Calculated properties

1. HfZrCSe (#160): HSE06 volume 16.0 Å³ per atom